GGA-PBEsol predicts that Zr$_5$Ga$_6$ (Cmmm) has a volume of 18.5 Å^3/atom.
r²SCAN gives Mn$_3$Sn (P6$_3$/mmc) (remark: doubtful) a volume of 16.5 Å^3/atom.
rVV10 predicts that C$_7$H$_8$S (P2$_1$) (+3.6% biaxial strain in the (010) plane, other dimensions held) has a hole conductivity effective mass (directional harmonic mean) of 6.396 m_0, an energy relative to the unstrained structure of 1.508 meV per atom and a direction-averaged in-plane stress σ$_{ip}$ (positive for tension) of 0.605 GPa.
PET-OMAD-S (machine-learned potential) gives Al4BSb5 (I-4m2) a bulk elastic modulus of 56 GPa.
r²SCAN gives ScY$_2$Ga$_2$N$_5$ (Imm2) a Debye temperature Θ$_D$ from the average sound velocity of 388.0 K.
r²SCAN predicts that Fe$_2$YO (Imma) (-1.5% uniaxial strain along [010]) has a D(E) averaged from about 0.2 eV below to about 0.2 eV above E$_F$ of 0.635 states/eV per atom, a spin polarization around the Fermi energy of 21.46 % and a largest local spin magnetic moment μ$_{spin}$ of 2.182 μB.
r²SCAN+rVV10 predicts that Hf2SnS4Se2 (P3m1) (+1.5% biaxial strain in the (0001) plane) has a volume of 24.1 Å^3/atom.
r²SCAN+rVV10 predicts that ordered LaIn$_{0.25}$Ga$_{0.75}$O$_3$ (P$\bar{1}$) has an electron effective mass of 0.51 m_0.
GW (G0W0 from r²SCAN) gives a two-dimensional (2D) nanosheet of ordered PbSe$_{0.5}$Te$_{0.5}$ a theoretical band-gap energy of 1.85 eV.
RPA@r²SCAN predicts that ordered NbSe$_{0.5}$S$_{0.5}$ (Pmm2) (Pmm2 order with 50% unlike pairs) has a relative energy vs. the Pmm2 ordering with 25% heteroatomic pairs of -26.38 meV per atom.
HSE gives HgIn$_4$As$_4$S (R3m) (on the lattice of HgIn4As4Se) a theoretical band-gap energy of 0.21 eV.
SCAN gives KMnVF$_6$ (P312) a net magnetic moment μ of 0.78 μB/atom.